Task: estimate the r²SCAN+rVV10 result for wurtzite ZnO with Y on 8.33% of the cation sites and compensating vacancies on 4.17% of the cation sites (stress-free, one quasi-random Zn42Y4O48 cell, uniform polarization reversal through the layered hexagonal structure).
Answer: P_s = ΔP/2 along the c axis 85.9 μC/cm², mean anion–cation relative displacement 1.272 Å and Z* of an anion averaged over its travel -2.00 e

Q: What does PBEsol ΔSCF on r²SCAN+rVV10 geometries give for a Cl atom (in Cl3H2NTa; bonded to Ta; accepting an H bond from O; one of 3 alike) of the adsorbed product of the step O-TaCl4* + NH3 → O-TaCl3(NH2)* + HCl (earlier: TaCl5 binds at O-H and loses Cl as HCl) on α-cristobalite SiO₂(101) slab with single (Q3) silanols at a coverage of 4.9 nm⁻² (surface coverage 0.61 nm⁻²) (remark: its lab check passed, but had no case like this; the product may have lower forms)?
A: The Cl 2p3/2 core ionization energy (relative to the vacuum level of the surface with no adsorbate, calibrated using one experimental peak) is 204.61 eV.

Task: estimate the RPBE on rescaled r²SCAN geometries result for an unsupported 0.36-nm-thick nanosheet with (101) faces, made of Ru₂Al₃ (space group I4/mmm) (6-layer slab, Al-terminated on both sides, outermost Al–Al interlayer spacing 0.58 Å before relaxation) (remark: not checked against measurements; partly reconstructed from the ideal cut).
Answer: energy per atom relative to the bulk crystal at 0 K (excess atoms referenced to Al metal) 0.711 eV per atom and surface energy per nominal area at 0 K (excess atoms referenced to Al metal) 1.48 J/m2

Task: estimate the binary-encounter-Bethe (BEB) theory on G0W0 levels//ωB97X-D3(BJ) result for gaseous NbMe3 (name: trimethylniobium) (remark: not checked against measurements).
Answer: total electron ionization cross section at 50 eV 16.5 Å², total electron ionization cross section at 70 eV 17.0 Å², total electron ionization cross section at 100 eV 16.1 Å², total electron ionization cross section at 200 eV 12.4 Å², total electron ionization cross section at 500 eV 7.13 Å² and total electron ionization cross section at 1000 eV 4.28 Å²

Task: estimate the r2SCAN meta-GGA result for the V_O–C_O center in beta-gallium oxide (4-fold Ga-coordinated O site (mean distance 2.01 Å) and 3-fold Ga-coordinated O site (mean distance 1.87 Å), total magnetic moment 0 μB for q = +2 and 1 μB for q = +1, metastable configuration for q = +1) (remark: one charge is never the lowest (negative U); one vibration describes it poorly; the host also self-traps holes; such barriers missed their lab check, and real ones can be far lower).
Answer: classical activation energy for hole capture at charge +1, from the CC diagram 0.06 eV

Q: What does binary-encounter-Bethe (BEB) theory on G0W0 levels//ωB97X-D3(BJ) give for gaseous AlMe(NMe2)2 (name: bis(dimethylamido)(methyl)aluminium) (remark: not checked against measurements)?
A: The rate coefficient for ionization by electron impact (Maxwell–Boltzmann distribution, k_BT_e = 2 eV) is 8.3e-16 m³/s, the rate coefficient for ionization by electron impact (Maxwell–Boltzmann distribution, k_BT_e = 3 eV) is 5.7e-15 m³/s, the rate coefficient for ionization by electron impact (Maxwell–Boltzmann distribution, k_BT_e = 5 eV) is 3.4e-14 m³/s and the rate coefficient for ionization by electron impact (Maxwell–Boltzmann distribution, k_BT_e = 10 eV) is 1.7e-13 m³/s.

Task: estimate the r²SCAN on HSE06 geometries result for the Oᵢ–Hf_Zr center in monoclinic zirconia (charge +1, spin 1/2, about C1 symmetry, nucleus: O with 1 O at 1.37 Å, 2 Zr at 2.19 to 2.58 Å and 1 Hf at 2.81 Å, part of the defect and with the most spin) (remark: this charge is never the stable one; in a test radical the isotropic part was over 25% off the all-electron value).
Answer: isotropic hyperfine parameter a for ¹⁷O -68.2 MHz and anisotropic ¹⁷O hyperfine coupling constant b (A∥ = a + 2b) -93.8 MHz

Task: estimate the r2SCAN meta-GGA result for the Ga_Al defect near the Al₂O₃-on-GaN(0001) interface (interface 1 between GaN (Ga face, (0001)) and amorphous Al₂O₃, 1.7 Å into the Al₂O₃, 5 O nearest neighbours) (remark: one site in one model; shallow levels aren't counted; includes a wider rearrangement of the stack).
Answer: stable charge from the valence band maximum to the conduction band minimum of GaN 0.00 e

Task: estimate the r²SCAN+rVV10 result for Ge(111):H, one H on each top Ge atom, after substituting F for 4.8 H per nm² (surface unit cell of 1.25 nm²) (remark: from a provisional projection).
Answer: back-bond strength as mean ICOHP before modification, Ge–Ge bonds that stay intact at surface Ge bonding to 1 added F -5.29 eV and post-modification mean ICOHP of surviving Ge-Ge back bonds at surface Ge bonded to 1 added F -5.41 eV

Task: estimate the r²SCAN with semicore states result for an O atom (bonded to 3 Ga at 1.82 to 2.08 Å) in amorphous oxide with a metal composition of In:Ga:Zn = 1:2:1 (undefected host, quenched structure no. 6) (remark: such values missed their lab check; a learned potential made the glass).
Answer: ¹⁷O quadrupolar coupling constant C_Q 5.17 MHz

Task: estimate the HSE06 hybrid DFT result for the B_Mg defect in MgZnO₂ (space group Pmc2₁) (alloy with ordered site occupancies) (remark: a further charge may be stable; this method missed its lab check).
Answer: q_max (stable charge states) 1 e and lowest value of q among the stable charge states 0.00 e

Q: What does HSE06 on r²SCAN geometries give for an O atom (bonded to 1 Ga and 3 Zn; 3.04 Å from the defect) at an O vacancy (charge 0; the missing O was bonded to 1 In and 2 Zn; nearest metals Zn at 1.2 Å, In at 1.8 Å, Zn at 2.5 Å, Zn at 3.3 Å and Zn at 3.3 Å) in amorphous In-Ga-Zn oxide (In:Ga:Zn = 2:1:3) (remark: such values missed their lab check; a learned potential made the glass)?
A: The ¹⁷O quadrupolar coupling constant C_Q is -2.83 MHz.

Task: estimate the ωB97X-D3(BJ) result for an intermediate of the gas-phase silylation Rh(EtCp)(cod) + SiH4 → Rh(SiH3)(cod) + EtCpH (singlet, whose only reacting bonds are the old Rh-C and the new Rh-Si; EtCpH: 1-ethylcyclopentadiene, cod: 1,5-cyclooctadiene).
Answer: d(H–C) for the bond formed by the reaction 2.85 Å and Mayer bond order of the new H–C bond made by the reaction 0.05

Q: What does rev-vdW-DF2 give for the reaction TiCpCl3* → TiCpCl2* + Cl* on Al-terminated Al3Ti(110) precovered with 17.1 Al per nm² (1.4 nm² surface supercell) (remark: this method missed its lab check on clean surfaces' barriers; the path may rise further; only an estimate, as no saddle converged)?
A: The transition-state energy relative to the adsorbed reactant is 0.20 eV and the transition-state energy referenced to the vapour-phase reactant is -0.57 eV.

Task: estimate the r2SCAN meta-GGA result for an O atom (bonded to 1 Ga and 3 Zn; 2.94 Å from the defect) at an O vacancy with one H 2.9 Å away (charge -1; as H on metal; the missing O was bonded to 1 Ga and 2 Zn; the metals nearest to the vacant site are Ga at 1.5 Å, Zn at 1.7 Å, Zn at 1.8 Å, Zn at 2.7 Å and Ga at 3.3 Å) in amorphous oxide with a metal composition of In:Ga:Zn = 1:3:6 (remark: not checked against measurements; a learned potential made the glass; metals trap two of the electrons, and in HSE06 such forms are almost never as stable as charge +1; without the cell's charged background, about 0.2 eV higher per unit of positive charge; with the core hole its sign may differ).
Answer: O 1s binding energy shift in the initial-state approximation, relative to the O mean in the pristine film -0.31 eV and O 1s binding energy shift in the initial-state approximation, relative to the same atom without the defect -0.36 eV

Task: estimate the DFT (PBEsol) result for the [1-11]-oriented step edge on the (110) face of tungsten disilicide (WSi₂) (C11b, vicinal (4 3 -1), L_terrace = 13.7 Å, single-height unreconstructed step, stoichiometric, PBEsol ground-state termination at intermediate chemical potentials, minimum coordination 5 on Si, at the W atom having 7 neighbours inside 3.13 Å).
Answer: outward displacement from the bulk position normal to the vicinal surface -0.14 Å, average bond length change relative to bulk -2.3 % and occupied d-band center relative to the Fermi level -2.32 eV

Task: estimate the LAK on r²SCAN geometries result for an O atom (bonded to 4 Zn; 3.41 Å from the defect) at interstitial H (charge -1; as a hydroxyl; nearest metals Zn at 2.4 Å, Zn at 2.5 Å, Zn at 2.6 Å, Zn at 2.8 Å and In at 3.3 Å) in indium zinc oxide (amorphous, 1 In per 1 Zn) (remark: such values missed their lab check; a learned potential made the glass; it may ionize in a larger cell; metals trap two of the electrons, and in HSE06 such forms are almost never as stable as charge +1).
Answer: ¹⁷O quadrupolar coupling constant C_Q 1.94 MHz

Q: What does LAK ΔSCF on r²SCAN geometries give for an In atom (neighbours O at 2.08, 2.11, 2.24, 2.26, 2.27 and 2.29 Å; nearest metal In at 3.07 Å; 2.6 Å from the defect) at interstitial H (charge +1; as a hydroxyl; nearest metals In at 2.4 Å, Zn at 2.5 Å, In at 2.6 Å, In at 2.7 Å and In at 3.0 Å) in amorphous oxide with a metal composition of In:Ga:Zn = 5:1:6 (remark: not checked against measurements; a learned potential made the glass; without the cell's charged background, about 0.2 eV higher per unit of positive charge)?
A: The E_B(In 3d) − ⟨E_B(In 3d, defect-free film)⟩ is 0.31 eV.

Q: What does DFT (PBEsol) give for rutile TiO₂ with 2 Ti replaced by Al and 1 oxygen vacancy in a supercell of 8 formula units ((110) layer lattice-matched by strain to IrO₂, lowest in energy of the arrangements tried, Cm space group, parent rutile cell axes with a ≤ b) (remark: not checked against measurements; the film keeps a shear from its dopants' order)?
A: The a is 4.454 Å, the length of lattice vector b is 4.454 Å and the c-axis lattice constant is 3.155 Å.

Q: What does r²SCAN+rVV10 give for Hf₀.₅Zr₀.₅O₂ in the tetragonal P42/nmc structure with Cr replacing 12.5% of the cations, charge-balanced by vacancies on 3.12% of the O sites (fully relaxed, single Hf₁₄Zr₁₄Cr₄O₆₂ SQS) (remark: this method missed its lab check; the tetragonal cell is distorted, and is tetragonal only on average)?
A: The energy relative to the polar orthorhombic Pca2_1 phase is 16.3 meV per formula unit.

Task: estimate the DD-RSH-CAM result for the Ca_Mo defect in 2H-molybdenum ditelluride (space group P6₃/mmc) (remark: this charge state isn't settled).
Answer: shortest Ca–Te bond length, q = 0 2.92 Å, off-center distance of the Ca dopant, charge state 0 0.02 Å, shortest Ca–Te bond length, q = -1 2.92 Å, off-center distance of the Ca dopant, charge state -1 0.01 Å, shortest Ca–Te bond length, q = -2 2.92 Å and off-center distance of the Ca dopant, charge state -2 0.05 Å

Task: estimate the PBEsol on r²SCAN geometries result for the Fe_Ni defect in dinickel silicide (Ni₂Si) (space group Pnma) (energetically preferred site among the inequivalent ones).
Answer: Fe site moment, m(Fe) 0.95 Bohr magnetons

Task: estimate the DFT (PBEsol) result for the P21/c phase of HfO₂ (coherent with the (101) plane of the polar phase at +3% biaxial strain, in its own most stable orientation) (remark: not checked against measurements).
Answer: relative energy with respect to the ferroelectric Pca2_1 film -62.1 meV per formula unit

Task: estimate the r2SCAN meta-GGA result for a Ga atom (neighbours O at 1.84, 1.86, 1.87 and 1.94 Å; H at 1.89 Å; nearest metal In at 3.02 Å; 1.89 Å from the defect) at interstitial H (charge -1; as H on metal; nearest metals Ga at 1.9 Å, Ga at 2.0 Å, In at 2.0 Å, Zn at 2.6 Å and In at 3.3 Å) in amorphous oxide with a metal composition of In:Ga:Zn = 2:3:1 (remark: such values missed their lab check; a learned potential made the glass; usually not the lowest form at this charge).
Answer: C_Q(⁷¹Ga) 10.7 MHz and quadrupole asymmetry parameter η 0.57